Calculated properties

m-ZrO2 (space group P21/c) with uncompensated oxygen vacancies at 1.56% of oxygen sites, Zr32O63 cell at its equilibrium lattice parameters | hybrid DFT (HSE06) (remark: not checked against measurements) | calculated bandgap energy (counting any defect levels): 2.23 eV
nonpolar orthorhombic Pbcn HfO2 co-doped with 12.5% Nb on the cation sublattice and 6.25% N on the anion sublattice, relaxed lattice parameters and positions (zero stress), one Hf28Nb4O60N4 SQS, no configurational averaging | r²SCAN+rVV10 (remark: not checked against measurements) | calculated bandgap energy (counting any defect levels): 3.51 eV
(010) 180° DW in polar Pca21-phase HfO2, with the tetragonal pattern reversed and the polar layers in register, which is locally Pbca, strained across the polar axis by +1.5% along a and 0% along b | r²SCAN+rVV10 (remark: not checked against measurements) | calculated bandgap energy (of a single domain, on the supercell's k-mesh): 4.98 eV | calculated bandgap energy (with the walls, on the supercell's k-mesh): 4.88 eV | upward shift of the valence band top from its single-domain position: -0.01 eV | conduction band edge relative to a single domain's: -0.11 eV
layered hexagonal (held flat) GaN with La on 8.33% of the cation sites, clamped to the wurtzite phase's (0001) plane at +3% biaxial strain, one quasi-random Ga44La4N48 cell | DFT-PBEsol (remark: the same calculation in HSE06 missed its lab check) | calculated bandgap energy (counting any defect levels): 1.33 eV
Cr-substituted polar orthorhombic ZrO2 with Cr on 6.25% of cation sites and 1.56% of the O sites vacant to compensate it, relaxed lattice parameters and positions (zero stress), one Zr30Cr2O63 SQS, no configurational averaging | r²SCAN+rVV10 (remark: not checked against measurements) | calculated bandgap energy (counting any defect levels): 2.61 eV
wurtzite Al0.75Sc0.25N with B on 8.33% of the cation sites, (0001) film at +2% biaxial strain, one quasi-random Al32Sc12B4N48 cell, uniform polarization reversal through the layered hexagonal structure | HSE06 on r²SCAN+rVV10 geometries | calculated bandgap energy (at the transition state): 2.85 eV
polar orthorhombic (Pca21) Hf0.5Zr0.5O2, (001) film at +2% biaxial strain, one quasi-random Hf16Zr16O64 cell, uniform polarization reversal with the polar and spacer layers swapping roles | HSE06 on r²SCAN+rVV10 geometries | calculated bandgap energy (at the transition state): 5.83 eV
lanthanum-doped monoclinic ZrO2, S.G. P21/c, 6.25% cation-site doping, O-site vacancies 1.56% compensating and 1.56% uncompensated, relaxed lattice parameters and positions (zero stress), one Zr30La2O62 SQS, no configurational averaging | hybrid DFT (HSE06) (remark: not checked against measurements) | calculated bandgap energy (counting any defect levels): 1.26 eV
tetragonal (P42/nmc) HfO2:Y with Y at a cation-site fraction of 6.25% and compensating V_O at an O-site fraction of 1.56%, relaxed lattice parameters and positions (zero stress), one Hf30Y2O63 SQS, no configurational averaging | hybrid DFT (HSE06) (remark: not checked against measurements; the tetragonal cell is distorted, and is tetragonal only on average) | calculated bandgap energy (counting any defect levels): 6.06 eV
polar orthorhombic (Pca21) Hf0.5Zr0.5O2 with La on 6.25% of the cation sites and compensating vacancies on 1.56% of the O sites, (001) film at -2% biaxial strain, one quasi-random Hf15Zr15La2O63 cell, lowest unconstrained path found for polarization reversal in 32 formula units | HSE06 on r²SCAN+rVV10 geometries | calculated bandgap energy (at the transition state): 5.30 eV
Si-alloyed polar Pca2₁ HfO2 with Si on 6.25% of cation sites, no applied stress, one quasirandom Hf30Si2O64 supercell, lowest-energy route found for polarity inversion of 32 f.u., path unconstrained | HSE06 on r²SCAN+rVV10 geometries | calculated bandgap energy (at the transition state): 6.07 eV
anatase polymorph of TiO2 with 1 O-site vacancy and substitution of 2 Ti by Al per 12 formula units, stress-free C2/m cell, most stable atomic arrangement found | HSE06 on r²SCAN+rVV10 geometries (remark: not checked against measurements) | calculated bandgap energy: 4.28 eV
(Mg, Hf) co-doped layered hexagonal AlN with 16.7% Mg and 16.7% Hf on the cation sites, layers held flat, relaxed lattice parameters and positions (zero stress), one Al32Mg8Hf8N48 SQS, no configurational averaging | HSE06 on r²SCAN+rVV10 geometries (remark: this method missed its lab check) | calculated bandgap energy (counting any defect levels): 2.29 eV
h-BN-like AlN with 16.7% Y substitution on the cation sublattice, layers constrained to be planar, epitaxial constraint: wurtzite-phase (0001), biaxial strain 0%, single quasirandom configuration, Al40Y8N48 | HSE06 on r²SCAN+rVV10 geometries (remark: this method missed its lab check) | calculated bandgap energy (counting any defect levels): 3.28 eV
parallel vdW bilayer with the lower MoS2 layer on AbA sites and the upper WS2 layer on BcB sites, stacking listed bottom to top, anions in uppercase, layers strained to a common in-plane lattice constant | HSE06 on r²SCAN+rVV10 geometries (remark: not checked against measurements) | calculated bandgap energy: 1.59 eV
Zn and Si co-doped wurtzite GaN (12.5% and 12.5% of cation sites, respectively), relaxed lattice parameters and positions (zero stress), one Ga36Zn6Si6N48 SQS, no configurational averaging | HSE06 on r²SCAN+rVV10 geometries (remark: this method missed its lab check) | calculated bandgap energy (counting any defect levels): 2.64 eV
Y-substituted SrTiO3 perovskite (2 Y replacing Sr, 1 Sr vacancy, 8-f.u. cell), lowest-energy configuration found, zero stress, space group Pmm2 | HSE06 on r²SCAN+rVV10 geometries (remark: not checked against measurements) | calculated bandgap energy: 3.47 eV
(Gd, Ta)-codoped t-HfO2 (P42/nmc) with dopants on 6.25% and 6.25% of cation sites, respectively, relaxed lattice parameters and positions (zero stress), one Hf28Gd2Ta2O64 SQS, no configurational averaging | HSE06 on r²SCAN+rVV10 geometries (remark: not checked against measurements; the tetragonal cell is distorted, and is tetragonal only on average; 4f levels left out) | calculated bandgap energy (counting any defect levels): 5.50 eV
layered hexagonal (held flat) AlN with Ca on 8.33% of the cation sites and Si on 8.33% of the cation sites, clamped to the wurtzite phase's (0001) plane at +2% biaxial strain, one quasi-random Al40Ca4Si4N48 cell | HSE06 on r²SCAN+rVV10 geometries (remark: this method missed its lab check) | calculated bandgap energy (counting any defect levels): 4.23 eV
Y-substituted polar orthorhombic Hf0.5Zr0.5O2 with Y on 6.25% of cation sites and 1.56% of the O sites vacant to compensate it, (111) film, +1% biaxial strain, one Hf15Zr15Y2O63 SQS | HSE06 on r²SCAN+rVV10 geometries (remark: not checked against measurements) | calculated bandgap energy (counting any defect levels): 4.92 eV
180° wall between polar domains on the (31-40) plane of wurtzite SiC, kinked IDB*, kink spacing 3½ cells, migrating by kink motion | r²SCAN+rVV10 (remark: not checked against measurements; small changes of the gap are unreliable) | calculated bandgap energy (of a single domain, on the supercell's k-mesh): 2.69 eV | calculated bandgap energy (with the walls, on the supercell's k-mesh): 2.74 eV | upward shift of the valence band top from its single-domain position: 0.02 eV | conduction band edge relative to a single domain's: 0.06 eV
wurtzite AlN doped with 8.33% Lu on the cation sites, (0001) film, +2% biaxial strain, one Al44Lu4N48 SQS | r²SCAN+rVV10 (remark: the same calculation in HSE06 missed its lab check) | calculated bandgap energy (counting any defect levels): 4.13 eV
180° wall between polar domains on the (21-30) plane of wurtzite AlP, IDB* wall with one kink per 2.5 unit cells, moving by kink propagation, +3% biaxial strain in the basal plane | r²SCAN+rVV10 (remark: not checked against measurements; small changes of the gap are unreliable) | calculated bandgap energy (of a single domain, on the supercell's k-mesh): 1.98 eV | calculated bandgap energy (with the walls, on the supercell's k-mesh): 1.92 eV | upward shift of the valence band top from its single-domain position: 0.07 eV | conduction band edge relative to a single domain's: 0.00 eV
Sr-doped m-ZrO2 (P21/c), 3.12 cat% Sr, with 1.56% compensating O vacancies, epitaxially strained to the (001) plane of the polar phase at -3% biaxial strain, in its own lowest-energy orientation, single Zr31SrO63 SQS | r²SCAN+rVV10 (remark: not checked against measurements) | calculated bandgap energy (counting any defect levels): 4.22 eV
Ce-alloyed polar Pca2₁ Hf0.5Zr0.5O2 with Ce on 12.5% of cation sites, (111) film, 0% biaxial strain, one Hf14Zr14Ce4O64 SQS | DFT-PBEsol (remark: not checked against measurements) | calculated bandgap energy (counting any defect levels): 2.01 eV
h-BN-like ZnO with 50% Mg substitution on the cation sublattice, layers constrained to be planar, epitaxial constraint: wurtzite-phase (0001), biaxial strain +3%, single quasirandom configuration, Zn24Mg24O48 | r²SCAN+rVV10 (remark: the same calculation in HSE06 missed its lab check) | calculated bandgap energy (counting any defect levels): 2.49 eV
the 180° domain wall on (100) in tetragonal PbTiO3, at -2% biaxial strain across the polar axis | r²SCAN+rVV10 (remark: not checked against measurements) | calculated bandgap energy (of a single domain, on the supercell's k-mesh): 2.08 eV | calculated bandgap energy (with the walls, on the supercell's k-mesh): 2.05 eV | upward shift of the valence band top from its single-domain position: -0.01 eV | conduction band edge relative to a single domain's: -0.04 eV
anatase TiO2 with 1 Zn for Ti and 2 F for O in 8 formula units, lowest arrangement found, stress-free, space group P-42m | DD-PBE0 on r²SCAN+rVV10 geometries (remark: not checked against measurements) | calculated bandgap energy: 3.60 eV
Si-alloyed polar Pca2₁ ZrO2 with Si on 6.25% of cation sites, epitaxially strained to the (111) plane of the polar phase at -2% biaxial strain, in its own lowest-energy orientation, single Zr30Si2O64 SQS | HSE06 on r²SCAN+rVV10 geometries (remark: not checked against measurements; the best-oriented polar phase is strongly distorted) | calculated bandgap energy (counting any defect levels): 5.51 eV
MoS2/Ga2S3 heterobilayer with polar α-In2Se3-type Ga2S3, MoS2 (2×2) rotated 30° on the six-coordinate face of the polar monolayer (√3×√3), the latter strained to match and polarized away from the interface | r²SCAN+rVV10 (remark: not checked against measurements) | calculated bandgap energy: 0.95 eV
charge-compensated V-doped polar orthorhombic ZrO2 (Pca2_1) with V on 12.5% and vacancies on 3.12% of the cation sites, fully relaxed at zero stress, one Zr27V4O64 special quasirandom structure, uniform switching path that exchanges the polar and spacer layers | HSE06 on r²SCAN+rVV10 geometries | calculated bandgap energy (at the transition state): 3.08 eV
rutile TiO2 supercell (16 formula units) containing 1 oxygen vacancy and 2 Al substituting for Ti, lowest arrangement found, stress-free, space group Fmm2 | DFT (LDA) (remark: not checked against measurements) | calculated bandgap energy: 1.93 eV